Computed values

## rhombohedral InAlSb₂ (R3m, no. 160)
r2SCAN results
heat of formation: -0.24 eV atom⁻¹

## monoclinic AlNbO₄ (P2/c, no. 13), (001) slab, 9.7 Å slab
HSE03 results
remark: doubtful: it includes the strain energy of another functional's geometry
surface energy σ: 1.40 J/m^2

## EuCrO3 (Pnma), (100) surface, 8.1 Å film
HSE06 results
remark: not the ground state; doubtful
conduction band minimum below the vacuum level: 4.72 eV

## C54 TiSi2 (Fddd), Ca substituting for Ti, 1 in 12
r2SCAN results
ΔE_sub: 3.66 eV